DFT (r2SCAN) gives Mg2HfO4 (C2/m) a min. optical phonon freq. at Γ (imag. as negative) of 140.8 1/cm, an average ε_∞ of 3.202 and a n_avg (long-wavelength limit, mean over directions) of 1.789.
hybrid DFT (HSE06) predicts that HfSiO4 (I41/amd) (+2% biaxial strain in the (110) plane, other dimensions held) has a min. optical phonon freq. at Γ (imag. as negative) of 136.1 1/cm.